Simulation summary

rock-salt InN (Fm-3m), Mg-for-In substitution, doped with 25% magnesium by HSE06 hybrid DFT → calculated largest eigenvalue gap in the neighborhood of the Fermi level 1.192 eV, calculated HOMO-LUMO energy gap ΔEHL 0.000 eV [measured: undoped InN (P63mc): band gap 0.7 eV (300 K, direct)]
NbRh4Al5 (P4/mmm), (110) surface, 6.3 Å film by r2SCAN meta-GGA → surface energy per unit area 2.07 J/m^2
FeTi2V3 (R-3m) by r2SCAN meta-GGA → formation energy -0.08 eV atom⁻¹
CoRuSi2Y2 (P-4m2), neutral Ru vacancy, 24 atoms/cell by DFT (PBEsol) → density of states within about 0.4 eV of the Fermi energy 0.663 states/eV per atom
Ta2V2GeSi (P4mm), Nb substituting for Ta (next to 4 Ge and 1 Si), 1 in 8 by HSE06 hybrid DFT → density of states within about 0.4 eV of the Fermi energy 0.397 states/eV per atom
SnHg3Se4 (Pmn21) by SCAN+rVV10 → calculated direct band gap 0.870 eV
InGa2AlAs4 (C2) by r2SCAN meta-GGA → average electron effective mass 0.07 m₀
AsLi3 (P63/mmc), neutral As vacancy, 24 atoms/cell by HSE06 hybrid DFT (remark: doubtful) → cell spin magnetic moment 0.500 Bohr magnetons, largest single-site spin moment (m_max) 0.008 Bohr magnetons
MoSi (P4/nmm), neutral B in an interstitial position, 32-atom cell, Mo-rich growth conditions by DFT (PBEsol) → E_form 1.05 eV
(100)-oriented AlCaIr2Nb surface (I-4m2), film 8.3 angstroms in thickness by SevenNet-0 (machine-learned potential) → surface energy per unit area 1.28 J/m^2
antiperovskite Rb3AuO (Pm-3m), neutral H interstitial, 40-atom cell by B1WC (remark: doubtful) → calculated largest eigenvalue gap in the neighborhood of the Fermi level 0.406 eV, calculated HOMO-LUMO energy gap ΔEHL 0.406 eV, cell spin magnetic moment 0.999 Bohr magnetons
CdSTe3Zn3 (Pmm2), neutral Cd vacancy, vs. pure elements, 32 atoms/cell by MS-B86bl (remark: doubtful: it includes the strain energy of another functional's geometry) → E_form 2.12 eV
La3RhSe2 (I4/mmm) by r2SCAN meta-GGA → formation energy -1.74 eV atom⁻¹
L12 Ni3Sn (Pm-3m), Ga-for-Ni substitution, 1 out of 24 by r2SCAN+rVV10 → energy of substitution 0.05 eV
(010)-oriented ClO2SbSr surface (P21/m), film 12.5 angstroms in thickness by r2SCAN meta-GGA → calculated direct band gap 3.691 eV
Pb2Sn4S3Se3 (P-3m1), Te substituting for Se (next to 6 Sn), 1 in 9 by r2SCAN meta-GGA → lattice parameter along the a axis 4.229 Å, c-axis length 20.72 Å, mean dopant–neighbour distance over the 6 closest atoms 3.106 Å, relative variation of the volume per atom 1.037 %